First-principles data

## tetragonal NiO2Rb3 (P42/mnm), (100)-oriented surface, film 9.3 angstroms in thickness
SevenNet-0 (machine-learned potential) results
surface energy σ: 0.19 J/m²

## tetragonal BaIrRhSn2 (I-4m2)
PET-OMat-S (machine-learned potential) results
compression modulus: 58 GPa